Computed values

[ωB97M-V/SMD//B3LYP-D4] second transition state in the aqueous cleavage of the Si-F bond of Si(OH)F2-F by acid hydrolysis with H3O⁺, 3 further explicit waters, etchant at 1 mol/L, associative path; at this point: H transfer: Si-F Wiberg bond order (bond to the leaving group) = 0.60, IAO charge on the central Si atom = 2.03 e, IAO charge q(F) of the leaving atom = -0.60 e
[ωB97M-V/SMD//B3LYP-D4] second transition state in the aqueous cleavage of the Si-F bond of Si(OH)3-F by water (helped by NH4⁺), 3 further explicit waters, etchant at 1 mol/L, associative path; at this point: H transfer: Si-F Wiberg bond order (bond to the leaving group) = 0.49, IAO charge on the central Si atom = 1.93 e, IAO charge q(F) of the leaving atom = -0.66 e